Computed values

DFT-r2SCAN predicts that ErMgNi (space group P-62m, no. 189) has a formation energy per atom of -0.3 eV atom⁻¹.
DFT-r2SCAN gives a neutral vacancy on the Pt sublattice (V_{Pt}) in CoPt4 (space group I4/mmm, no. 139) a vacancy-induced change in total magnetic moment of -0.41 Bohr magnetons.